First-principles data

According to HSE06 + transition-state theory with r2SCAN prefactors, F_O in a-InGaZnO$_4$ (cooling rate 3 K/ps) (mean over sites) (remark: a learned potential made the glass; not checked against measurements; a lower hop is often missed; one hop doesn't show how mobile it is) has a log10 Γ for the lowest-barrier hop of F to another site, Γ in s⁻¹, q = +1, 100 °C of -8.6, a log10 Γ for the lowest-barrier hop of F to another site, Γ in s⁻¹, q = +1, 250 °C of -2.3 and a log10 Γ for the lowest-barrier hop of F to another site, Γ in s⁻¹, q = +1, 400 °C of 1.2.